DFT results

The niobium-yttrium pair (Nb_{Zr}–Y_{Zr}) in monoclinic zirconia (charge -1, spin 1/2, about C1 symmetry, nucleus: Zr with 7 O at 2.05 to 2.28 Å, 3.42 Å from the atom with the most spin) was studied in r2SCAN on HSE06 geometries (remark: hardly checked against measurements for such a metal; the isotropic part lacks core polarization; in a test radical the isotropic part was over 25% off the all-electron value), where its b(⁹¹Zr) (axial hf coupling, A∥ = a + 2b) equals -0.44 MHz. Within HSE06, the zirconium-zirconium pair (Zr_{Hf}–Zr_{Hf}) in m-hafnium oxide (charge -1, spin 1/2, about C1 symmetry, nucleus: Zr with 7 O at 2.10 to 2.27 Å, part of the defect, 3.29 Å from the atom with the most spin) (remark: hardly checked against measurements for such a metal; the orbital term is left out, and may be large; the isotropic part lacks core polarization) is found to have a b(⁹¹Zr) (axial hf coupling, A∥ = a + 2b) of -9.57 MHz. A substitutional sulfur impurity at the oxygen site (S_{O}) in ordered Hf0.5Zr0.5O2 (#7) (polar orthorhombic phase, Hf and Zr in alternate (001) planes, charge +1, spin 1/2, on the O site with 2 Hf and 1 Zr at a mean 2.11 Å, about C1 symmetry, nucleus: Zr with 6 O at 2.03 to 2.35 Å and 1 S at 2.50 Å, 2.5 Å from the atom with the most spin) was studied in HSE06 (remark: this charge is never the stable one; the isotropic part lacks core polarization), where its b(⁹¹Zr) (axial hf coupling, A∥ = a + 2b) equals 0.20 MHz. Within HSE06, the fluorine-vacancy pair (F_{O}–v_{Zr}) in zircon-type ZrSiO4 (charge 0, spin 1/2, about C1 symmetry, nucleus: Zr with 8 O at 2.13 to 2.28 Å, 4.16 Å from the atom with the most spin) (remark: this charge is never the stable one; the isotropic part lacks core polarization) is found to have a b(⁹¹Zr) (axial hf coupling, A∥ = a + 2b) of -0.14 MHz.